{"formula": "Mo2N", "sg": "I41/amd", "case": "Ta on Mo's site, rich limits set by the pure elements or spontaneous vacancies, ignoring other compounds", "xc": "optB86b-vdW on r2SCAN geometries", "remark": "not checked against measurements; the host's order may not be its lowest; the perfect host can distort, which makes this less sure", "heat of solution of bulk tantalum at the Mo-rich limit [eV]": -1.40, "heat of solution of bulk tantalum at the N-rich limit [eV]": -1.66}
{"formula": "HfN", "sg": "Fm-3m, no. 225", "case": "nickel dopant on a nitrogen site (Ni_N), chemical potentials bounded by the elemental phases or spontaneous vacancy formation, competing compounds not considered", "xc": "PBEsol on r2SCAN geometries", "remark": "not checked against measurements", "heat of solution of bulk nickel at the Hf-rich limit [eV]": 1.58, "heat of solution of bulk nickel at the N-rich limit [eV]": 3.48}
{"formula": "ZrN", "sg": "Fm-3m, no. 225", "case": "silicon interstitial defect (Si_i)", "xc": "optB86b-vdW on r2SCAN geometries", "remark": "not checked against measurements; it pushes an atom of N off its site", "solution energy of Si relative to bulk Si [eV]": 7.12}
{"formula": "an extra Co atom in hydrogenated amorphous silicon carbonitride (SiCN:H) with 39% H", "case": "charge +2, Fermi level at mid-gap, mean over cells' lowest sites", "xc": "r2SCAN+rVV10 on r2SCAN geometries", "remark": "not checked against measurements; the glass is a bond-switching model; the glass settled further in some cells", "solution energy relative to bulk Co [eV]": 4.10, "solution energy with a gas-phase Co atom as reference [eV]": -0.79}
{"formula": "TiTaN2", "sg": "I41/amd, no. 141", "case": "tungsten dopant on a titanium site (W_Ti), chemically ordered alloy", "xc": "PBEsol on r2SCAN geometries", "remark": "not checked against measurements", "solution energy of W relative to bulk W and bulk Ti [eV]": 4.08}
{"formula": "Ru", "sg": "P63/mmc, no. 194", "case": "phosphorus interstitial defect (P_i), preferred site, P with 6 Ru nearest neighbors, PH3 as P source and H2 as by-product", "xc": "PBEsol on rescaled r2SCAN geometries", "remark": "not checked against measurements; the small cell strains the interstitial, raising its energy", "E_sol (no ZPE) [eV]": 3.43, "E_sol incl. r2SCAN ZPE [eV]": 3.29}
{"formula": "an extra Li atom in organosilicate glass (SiCOH) with one methyl group to each Si", "case": "charge +1, Fermi level at mid-gap, mean over cells' lowest sites", "xc": "DD-PBE0 on r2SCAN geometries", "remark": "not checked against measurements; the glass is a bond-switching model", "solution energy with a gas-phase Li atom as reference [eV]": -3.26}
{"formula": "MoN", "sg": "Pnma, no. 62", "case": "aluminum interstitial defect (Al_i)", "xc": "PBEsol on r2SCAN geometries", "remark": "not checked against measurements; the perfect host can distort, which makes this less sure", "solution energy of Al relative to bulk Al [eV]": 6.52}
{"formula": "organosilicate glass (SiCOH) with two methyl groups to three Si (modelled as Si27C18O45H54)", "case": "one NO molecule, at one cell's lowest site, centred 2.6 Å from the nearest atom of the undisturbed glass, closest contact O to H 2.54 Å", "xc": "PBE0-D3(BJ) on r2SCAN+rVV10 geometries", "remark": "not checked against measurements; the glass is a bond-switching model; the search can miss sites where the gas takes an electron or reacts", "solution energy (relative to the free gas, negative if bound) [eV]": -0.18}
{"formula": "CoSi", "sg": "P213, no. 198", "case": "F bound to the Si vacancy, F adjacent to 6 Co and 3 Si, including the cost of creating the Si vacancy, relative to gas-phase F2 and pure silicon", "xc": "RPBE on rescaled r2SCAN geometries", "remark": "not checked against measurements", "E_sol (no ZPE) [eV]": 2.31, "E_sol incl. r2SCAN ZPE [eV]": 2.32}
{"formula": "additional vanadium atom in the amorphous Ru50Ta50 matrix", "case": "largest interstitial voids as initial sites, relaxed, arithmetic mean over sites", "xc": "PBEsol on r2SCAN geometries", "remark": "not checked against measurements; a learned potential made the glass", "solution energy relative to bulk V [eV]": 0.22, "solution energy at the transition state of the lowest-barrier hop (bulk V reference) [eV]": 1.52}
{"formula": "TiSi2", "sg": "Fddd, no. 70", "case": "lanthanum dopant on a silicon site (La_Si)", "xc": "optB86b-vdW on r2SCAN geometries", "remark": "not checked against measurements; may not be converged with the cell's size", "solution energy of La relative to bulk La and bulk Si [eV]": 2.94}